| formula | symmetry | theory | result | expt. |
|---|---|---|---|---|
| KMgHF2 | P4mm | r2SCAN+rVV10 | magnetic moment 0.00 μ_B/atom | - |
| Tl4MoO5 | #5 | r2SCAN | cell volume per atom 19.1 Å^3/atom | - |
| AgBiTe2 | #166 | HSE06 | computed band gap 0.30 eV | AgBiTe2 (rocksalt (B1), Fm-3m): band gap 0.3 eV |
| CaHfO3 | Cmcm | r2SCAN | E_form -3.59 eV/atom | CaHfO3 (Pnma): formation enthalpy -433 kcal/mol (298 K) |